Q: What does a mean-field microkinetic model on RPBE//rev-vdW-DF2 (worse than guessing on published processes) give for the NiAl film grown by thermal ALD from sequential NiCl₂ and Al(C₂H₅)₃ exposures, in that order, on Al-terminated NiAl(100) (doses: 10 Pa for 2 s then 100 Pa for 10 s, with 5 s purges) (remark: this model missed its lab check; depends on steps whose barriers are unknown; growth may be false or begin too cold, as the functionals may put it too far downhill; growth from the precursor alone may be false; self-limited growth; the amount may depend on the film's assumed reach)?
A: The net Al growth per cycle (200 °C) is 8.2 atoms/nm² and the net Ni growth per cycle (200 °C) is 8.2 atoms/nm².

Task: estimate the result of a mean-field microkinetic model on optB88-vdW//rev-vdW-DF2 (worse than guessing on published processes) for the Ni₂Al₃ film grown by thermal ALD from sequential Ni(CH₂CHCH₂)₂ and Al(C₂H₅)₃ exposures, in that order, on Al-terminated Ni₂Al₃(10-11) (doses: 10 Pa for 2 s then 100 Pa for 10 s, with 5 s purges) (remark: this model missed its lab check; growth from the precursor alone may be false; the precursor already loosens a ligand as it lands; the model has no sink for the precursor's carbon, so any that stays limits growth; saturation is unsure, as dense layers rebuild the surface; self-limited growth, off the film's composition, with solid C favoured; not yet steady).
Answer: net Al growth per cycle (100 °C) 0.11 atoms/nm² and net Ni growth per cycle (100 °C) 0.19 atoms/nm²

Q: What does a mean-field microkinetic model on RPBE//rev-vdW-DF2 (worse than guessing on published processes) give for RuO₄/AlH(CH₃)₂ thermal ALD of RuAl (RuO₄ dosed first) on Al/Ru-terminated RuAl(110) (doses: 10 Pa for 2 s then 100 Pa for 10 s, with 5 s purges) (remark: this model missed its lab check; saturation is unsure, as dense layers rebuild the surface; no growth of RuAl, with solid Al2O3 favoured; that may be false, as this functional puts deposition too far uphill; not yet steady)?
A: The net Al growth per cycle (400 °C) is 0.0056 atoms/nm² and the net Ru growth per cycle (400 °C) is 0.00 atoms/nm².

Task: estimate the result of a mean-field microkinetic model on RPBE//rev-vdW-DF2 (worse than guessing on published processes) for thermal ALD of CuAl2 on Al/Cu-terminated θ-CuAl2(101) from Cu(P(CH3)3)Cp, then Al(CH3)3, then H2 (doses: 10 Pa for 2 s then 100 Pa for 10 s then 100 Pa for 10 s, with 5 s purges) (remark: this model missed its lab check; the precursor already loosens a ligand as it lands; the model has no sink for the precursor's carbon, so any that stays limits growth; saturation is unsure, as dense layers rebuild the surface; growth; the amount may depend on the film's assumed reach; the co-reactant alone keeps depositing its own metal).
Answer: net Al growth per cycle (400 °C) 22 atoms/nm² and net Cu growth per cycle (400 °C) 10 atoms/nm²

Task: estimate the result of a mean-field microkinetic model on RPBE//rev-vdW-DF2 (worse than guessing on published processes) for thermal ALD of CuAl on Al/Cu-terminated η2-CuAl(001) (axes b < c < a) from Cu(dmap)2, then Al(CH3)3, then H2 (doses: 10 Pa for 2 s then 100 Pa for 10 s then 100 Pa for 10 s, with 5 s purges, dmap: 1-dimethylamino-2-propoxide) (remark: this model missed its lab check; growth from the precursor alone may be false; the precursor already loosens a ligand as it lands; the model has no sink for the precursor's carbon, so any that stays limits growth; saturation is unsure, as dense layers rebuild the surface; no growth of CuAl; that may be false, as this functional puts deposition too far uphill).
Answer: net Al growth per cycle (100 °C) -0.022 atoms/nm² and net Cu growth per cycle (100 °C) -0.021 atoms/nm²